Simulation summary

O3-NaCoO2, under 7.5 GPa pressure by PBEsol => ΔV/V_0 -4.404 %
wurtzite ZnS in P6_3mc, no. 186, under 4 GPa pressure by PBEsol => ΔV/V_0 -4.421 %
AlB2-type ZrB2 in P6/mmm, at 5 GPa by PBEsol => ΔV/V_0 -1.907 %
delafossite AgInO2 in R-3m, at 16 GPa by PBEsol => ΔV/V_0 -10.16 %
trigonal YOF, under 2.5 GPa pressure by PBEsol => ΔV/V_0 -1.618 %
GaAlAs2 in P3m1, at 2 GPa by PBEsol => ΔV/V_0 -2.593 %
trigonal Mg3Sb2, under 2 GPa pressure by PBEsol => ΔV/V_0 -3.971 %
AlB2-type TaB2, under 9 GPa pressure by PBEsol => ΔV/V_0 -2.643 %
CaZn2As2 in P-3m1, no. 164, under 4 GPa pressure by PBEsol => ΔV/V_0 -5.374 %
wurtzite CdTe, under 1.5 GPa pressure by r²SCAN => ΔV/V_0 -3.346 %
B2AsSb in P-4m2, no. 115, under 4 GPa pressure by PBEsol => ΔV/V_0 -3.063 %
CdZnSe2 in P-4m2, no. 115, under 2 GPa pressure by PBEsol => ΔV/V_0 -3.106 %
Ga-I, under 10 GPa pressure by PBEsol => ΔV/V_0 -11.47 %
tetragonal GeO2, under 8 GPa pressure by PBEsol => ΔV/V_0 -3.199 %
hexagonal La2O3 in P-3m1, no. 164, under 7.5 GPa pressure by PBEsol => ΔV/V_0 -5.608 %
ilmenite-type MgGeO3 in R-3, no. 148, under 4 GPa pressure by PBEsol => ΔV/V_0 -2.143 %